Calculations on Zr2TeSe3 (Cm) with HSE06 hybrid DFT yield a calculated E_gap of 0.00 eV.

Calculations on Ti4GaC2As(11-20) surface (P-6m2) (slab thickness = 4.6 Å) with HSE06 hybrid DFT yield a calculated E_gap of 0.00 eV.

Calculations on Mo6RhPb (Pm-3) with r2SCAN meta-GGA yield a calculated E_gap of 0.00 eV.

With LAK, we obtain for Sc3Se (Cmcm) a calculated E_gap of 0.00 eV.

With DFT (PBEsol), we obtain for SrAuSn2(001) surface (Cmcm) (slab thickness = 9.3 Å) a calculated E_gap of 0.00 eV.

Calculations on SrCu2Si2 (I4/mmm) with HSE06 hybrid DFT yield a calculated E_gap of 0.00 eV.

Calculations on Y2Pd2Au(100) surface (P4/mbm) (slab thickness = 11.1 Å) with rMS-RPBEl yield a calculated E_gap of 0.00 eV.

Calculations on GaO (P4_12_12) with HSEsol yield a calculated E_gap of 4.78 eV.